Simulation summary

| Crystal | Space group | Case | Functional | Relative change in the (0001) interplanar spacing [%] |
|---|---|---|---|---|
| rhombohedral ordered Si<sub>0.5</sub>Ge<sub>0.3</sub>Sn<sub>0.2</sub> | R3m | biaxial ε<sub>∥</sub> = -0.75%, (0001) plane | PBE | 0.299 |
| trigonal Sn<sub>2</sub>GeSe<sub>6</sub> | P-31m | biaxial ε<sub>∥</sub> = +1.2%, (0001) plane | r2SCAN+D3(BJ) | -0.943 |
| ScSbSe2Te | R3m | -0.8% biaxial strain in the (0001) plane | PBE+D3(BJ) | 0.537 |
| hexagonal RbVCl<sub>3</sub> (rubidium vanadium chloride) | P6<sub>3</sub>/mmc | biaxial ε<sub>∥</sub> = +2.25%, (0001) plane | PBE | -0.529 |
| rhombohedral ordered Mg<sub>0.5</sub>Hg<sub>0.5</sub>S | R3m | biaxial ε<sub>∥</sub> = -2.4%, (0001) plane | PBEsol | 2.328 |
| smithsonite (ZnCO3) | R-3c | +0.8% biaxial strain in the (0001) plane | r2SCAN | -0.794 |
| trigonal Ge<sub>2</sub>BiGaTe<sub>5</sub> | P3m1 | biaxial ε<sub>∥</sub> = -3%, (0001) plane | rev-vdW-DF2 | 2.787 |
| rhombohedral InAlO<sub>3</sub> (indium aluminum oxide) | R3c | biaxial ε<sub>∥</sub> = +2.25%, (0001) plane | PBEsol | -1.590 |